Task: estimate the DFT (r2SCAN) result for the (001) facet of Sr2IrN2 (space group I4/mmm).
Answer: work function Φ 1.57 eV

Q: What does r2SCAN+U give for Ba3Mn2RuO9 (space group C2/m)?
A: The largest site-resolved magnetic moment is 2.97 μ_B, the magnetisation μ_0M is 0.00 T and the E(lowest non-FM order) − E(FM) is -74 meV per magnetic atom.

Q: What does r2SCAN+rVV10 give for Ag2ZnSiTe4 (space group I-4)?
A: The incompressibility is 50 GPa.

Q: What does HSE06 with spin-orbit coupling give for Pt2TlBi (space group P-6m2)?
A: The SOC-induced band gap narrowing (HSE06) is 0.00 eV and the energy gap E_g from HSE06 neglecting spin-orbit interaction is 0.00 eV.

Q: What does DFT (r2SCAN) give for rock salt ZnS (space group Fm-3m)?
A: The magnetization M is 0.00 μB per atom.

Q: What does r2SCAN+rVV10 give for SrMg2H6 (space group P4/mmm)?
A: The G is 26 GPa and the Young modulus is 65 GPa.

Task: estimate the linear response in r2SCAN result for ZrTi3N4 (space group R-3m).
Answer: r2SCAN electron-phonon coupling strength 0.78

Task: estimate the DFT (r2SCAN) result for Ta3W2 (space group I4/mmm).
Answer: atomic volume 17.1 Å^3/atom

Q: What does r2SCAN+rVV10 give for BeAl2SiN4 (space group I-42m)?
A: The volumetric mass density is 3.26 g cm⁻³, the decomposition energy (negative if stable) is 50 meV atom⁻¹ and the cohesive energy of the solid is 5.94 eV/atom.

Q: What does DFT (r2SCAN) give for WMo3 (space group Fm-3m)?
A: The atomic volume is 15.7 Å^3/atom.

Q: What does DFT (r2SCAN) give for ZnTi5N6 (space group C2/m)?
A: The volumetric mass density is 5.64 g cm⁻³, the decomposition energy (negative if stable) is 56 meV atom⁻¹, the cohesive energy of the solid is 6.08 eV/atom and the DOS(E_F) is 0.36 per eV per atom.

Q: What does DFT (r2SCAN) give for the (101) facet of Li2CN2 (space group I4/mmm)?
A: The valence band maximum below the vacuum level is 4.71 eV.